At the LAK on r2SCAN geometries level, a Zn atom (neighbours O at 1.89, 1.94 and 2.07 Å; H at 1.71 Å; nearest metal Ga at 2.66 Å; 1.71 Å from the defect) at interstitial H (charge -1; as H on metal; nearest metals Zn at 1.7 Å, In at 1.8 Å, Zn at 2.9 Å, Ga at 3.2 Å and In at 3.4 Å) in amorphous InGaZnO4 quenched at 270 K/ps (remark: such values missed their lab check; a learned potential made the glass; usually not the lowest form at this charge; includes a lasting rearrangement of the glass) shows a C_Q (e²qQ/h) of ⁶⁷Zn of -22.3 MHz and a η_Q of 0.39.